First-principles data

* Ce-alloyed polar Pca2₁ ZrO2 with Ce on 6.25% of cation sites, Zr30Ce2O64 SQS (one configuration), (001) film, in-plane strain 0% biaxial, single domain, long axis labelled 1, polarization axis labelled 3 with its sense taken from the fluorite parent: r2SCAN+rVV10 (remark: not checked against measurements) effective piezoelectric coefficient d33,f of a clamped film along the film normal -4.84 pm/V
* polar orthorhombic (Pca21) Hf0.5Zr0.5O2 with Al on 6.25% of the cation sites and compensating vacancies on 1.56% of the O sites, (001) film at +1% biaxial strain, one quasi-random Hf15Zr15Al2O63 cell, single domain, axis 1 the long one and 3 along the polarization as counted from fluorite: DFT-r2SCAN (remark: not checked against measurements) effective piezoelectric coefficient d33,f of a clamped film along the film normal -3.79 pm/V
* polar Pca2₁ Hf0.5Zr0.5O2 with cation-site fractions of 6.25% La and 6.25% Ta, Hf14Zr14La2Ta2O64 SQS (one configuration), (001) film, in-plane strain 0% biaxial, single domain, long axis labelled 1, polarization axis labelled 3 with its sense taken from the fluorite parent: DFT-PBEsol (remark: not checked against measurements) effective piezoelectric coefficient d33,f of a clamped film along the film normal -4.52 pm/V
* wurtzite AlN with B on 8.33% of the cation sites, (0001) film at -1% biaxial strain, one quasi-random Al44B4N48 cell, single domain: DFT-PBEsol (remark: the same calculation in r2SCAN+rVV10 missed its lab check) effective piezoelectric coefficient d33,f of a clamped film along the film normal 3.27 pm/V
* HfO2:Ca (Pca2₁, 6.25% cation-site substitution, 3.12% of O sites vacant for charge balance), Hf30Ca2O62 SQS (one configuration), (001) film, in-plane strain -2% biaxial, single domain, long axis labelled 1, polarization axis labelled 3 with its sense taken from the fluorite parent: DFT-r2SCAN (remark: not checked against measurements) effective piezoelectric coefficient d33,f of a clamped film along the film normal -1.24 pm/V
* wurtzite GaN with 8.33% B on the cation sublattice, (0001) film, -2% epitaxial strain, one Ga44B4N48 SQS supercell, single-domain state: DFT-r2SCAN (remark: the same calculation in r2SCAN+rVV10 missed its lab check) effective piezoelectric coefficient d33,f of a clamped film along the film normal 0.31 pm/V
* ZrO2:Sr (Pca2₁, 3.12% cation-site substitution, 1.56% of O sites vacant for charge balance), Zr31SrO63 SQS (one configuration), (111) film, in-plane strain -3% biaxial, single domain, long axis labelled 1, polarization axis labelled 3 with its sense taken from the fluorite parent: DFT (LDA) (remark: not checked against measurements) effective piezoelectric coefficient d33,f of a clamped film along the film normal -6.56 pm/V
* Ce-alloyed polar Pca2₁ HfO2 with Ce on 12.5% of cation sites, Hf28Ce4O64 SQS (one configuration), (111) film, in-plane strain 0% biaxial, single domain, long axis labelled 1, polarization axis labelled 3 with its sense taken from the fluorite parent: DFT-r2SCAN (remark: not checked against measurements) effective piezoelectric coefficient d33,f of a clamped film along the film normal -2.55 pm/V
* wurtzite GaN with Lu on 16.7% of the cation sites, (0001) film at +3% biaxial strain, one quasi-random Ga40Lu8N48 cell, single domain: DFT-PBEsol (remark: the same calculation in r2SCAN+rVV10 missed its lab check) effective piezoelectric coefficient d33,f of a clamped film along the film normal 8.29 pm/V
* polar orthorhombic (Pca21) HfO2 with Al on 6.25% of the cation sites and compensating vacancies on 1.56% of the O sites, (001) film at -2% biaxial strain, one quasi-random Hf30Al2O63 cell, single domain, axis 1 the long one and 3 along the polarization as counted from fluorite: DFT (LDA) (remark: not checked against measurements) effective piezoelectric coefficient d33,f of a clamped film along the film normal -0.93 pm/V
* ZrO2:Mg (Pca2₁, 6.25% cation-site substitution, 3.12% of O sites vacant for charge balance), Zr30Mg2O62 SQS (one configuration), (111) film, in-plane strain 0% biaxial, single domain, long axis labelled 1, polarization axis labelled 3 with its sense taken from the fluorite parent: DFT-r2SCAN (remark: not checked against measurements) effective piezoelectric coefficient d33,f of a clamped film along the film normal 1.42 pm/V
* Ti-alloyed polar Pca2₁ ZrO2 with Ti on 6.25% of cation sites, Zr30Ti2O64 SQS (one configuration), (111) film, in-plane strain +3% biaxial, single domain, long axis labelled 1, polarization axis labelled 3 with its sense taken from the fluorite parent: DFT (LDA) (remark: not checked against measurements) effective piezoelectric coefficient d33,f of a clamped film along the film normal 6.62 pm/V
* Sn-alloyed polar Pca2₁ HfO2 with Sn on 6.25% of cation sites, Hf30Sn2O64 SQS (one configuration), (111) film, in-plane strain -2% biaxial, single domain, long axis labelled 1, polarization axis labelled 3 with its sense taken from the fluorite parent: r2SCAN+rVV10 (remark: not checked against measurements) effective piezoelectric coefficient d33,f of a clamped film along the film normal -2.52 pm/V
* polar orthorhombic (Pca21) ZrO2 with Gd on 6.25% of the cation sites and compensating vacancies on 1.56% of the O sites, (001) film at -2% biaxial strain, one quasi-random Zr30Gd2O63 cell, single domain, axis 1 the long one and 3 along the polarization as counted from fluorite: DFT (LDA) (remark: not checked against measurements; the polar phase is strongly distorted; functionals disagree widely) effective piezoelectric coefficient d33,f of a clamped film along the film normal 5.17 pm/V
* wurtzite-type GaN with zinc substituted on 8.33% and titanium on 8.33% of the cation sites, (0001) film, +2% epitaxial strain, one Ga40Zn4Ti4N48 SQS supercell, single-domain state: DFT-PBEsol (remark: the same calculation in r2SCAN+rVV10 missed its lab check) effective piezoelectric coefficient d33,f of a clamped film along the film normal 4.06 pm/V
* polar orthorhombic (Pca21) HfO2 with Ba on 3.12% of the cation sites and compensating vacancies on 1.56% of the O sites, (001) film at -2% biaxial strain, one quasi-random Hf31BaO63 cell, single domain, axis 1 the long one and 3 along the polarization as counted from fluorite: DFT (LDA) (remark: not checked against measurements) effective piezoelectric coefficient d33,f of a clamped film along the film normal -2.62 pm/V